First-principles data

| Crystal | Symmetry | Case | Method | Result | measured |
|---|---|---|---|---|---|
| AlGaSb2O8 | P2, no. 3 | - | SevenNet-l3i5 (machine-learned potential) | isotropic shear modulus μ (Hill approximation) 100.4 GPa; VRH Young's modulus 253.8 GPa; max. Γ phonon freq. (computed cell) 744.6 cm-1; polycrystalline Poisson's ratio ν (Hill average) 0.263; longitudinal acoustic velocity (polycrystalline average) 7.166 km/s; polycrystalline transverse sound velocity 4.062 km/s | - |
| GaAl2N3 | P-3m1 | +1.2% shear strain between [0001] and [1-100] | rMS-RPBEl | strain energy 0.619 meV/atom; shear stress 1.726 GPa | - |
| iron monosilicide | P6/mmm, no. 191 | using the FeGe cell parameters | HSE06 | net magnetization 1.30 μB per atom | unstrained FeSi (phase not stated): saturation moment per atom = 0.1 μB (5 K, disordered alloy, per Fe atom, magnetisation measurements) |
| BeZn3Te4 | P-43m, no. 215 | (111) in-plane biaxial strain of +1.5%, no out-of-plane cell relaxation | PBEsol+D3(BJ) | lowest q = 0 optical phonon frequency ν_opt (minus sign if imaginary) 54.88 cm-1; mean high-frequency relative permittivity 8.618; n∞ (orientational average) 2.936; refractive index difference ne − no -0.019 | - |
| InGa7Sb8 | R3m, no. 160 | - | PET-OMat-S+D3(BJ) (machine-learned potential) | elastic stiffness constant C44 24.27 GPa; polycrystalline Poisson's ratio ν (Hill average) 0.261; hardness (Vickers, empirical estimate) 4.067 GPa; longitudinal acoustic velocity (polycrystalline average) 3.877 km/s; polycrystalline transverse sound velocity 2.206 km/s; θD^el 236.1 K | - |
| GaBNP | P3m1, no. 156 | - | PET-MAD-S 1.6 (machine-learned potential) | average lattice thermal conductivity at room temperature 123.2 W m⁻¹ K⁻¹; lattice contribution to the thermal conductivity normal to the c axis at room temperature 144.3 W m⁻¹ K⁻¹; lattice contribution to the c-axis thermal conductivity at room temperature 81.03 W m⁻¹ K⁻¹; mean phonon thermal conductivity κph at room temperature, excluding phonon-isotope scattering 131.8 W m⁻¹ K⁻¹ | - |
| BaV2O6 | C2/m | - | PBEsol | theoretical lowest direct bandgap 2.916 eV | - |
| Sc5AuS8 | F-43m, no. 216 | - | r2SCAN | density ρ 3.676 g/cc; mean NN distance 2.488 angstrom; cell length a 10.70 angstrom; mean distance d_avg of the 4 nearest atoms from the Au site 2.478 angstrom | - |